Simulation summary

SrCaF4 (Fd-3m)
functional: WC
remark: doubtful: it includes the strain energy of another functional's geometry
energy relative to the R-3m ordering: 0.256 meV per atom

In2CO (Imma, orthorhombic)
functional: DFT-PBE
energy relative to the R-3m ordering: -12.12 meV per atom

PdAu (Fd-3m, cubic)
functional: EAM (force field)
energy relative to the R-3m ordering: 0.148 meV per atom

ordered AgCl0.5Br0.5 (P4/mmm, tetragonal)
functional: PBE+D3(BJ)
remark: doubtful: it includes the strain energy of another functional's geometry
energy relative to the R-3m ordering: 4.867 meV per atom

L10 PdNi (P4/mmm)
functional: DFT (LDA)
remark: doubtful: it includes the strain energy of another functional's geometry
energy relative to the R-3m ordering: -37.25 meV per atom

LiInTe2 (Fd-3m, cubic)
functional: DFT (r2SCAN)
remark: doubtful: it includes the strain energy of another functional's geometry
energy relative to the R-3m ordering: 1.224 meV per atom

LiGaO2 (Imma, orthorhombic)
functional: MS2
remark: doubtful: it includes the strain energy of another functional's geometry
energy relative to the R-3m ordering: 95.37 meV per atom

PbSnS2 (P4/mmm)
functional: MACE-MPA-0 (machine-learned potential)
energy relative to the R-3m ordering: 0.843 meV per atom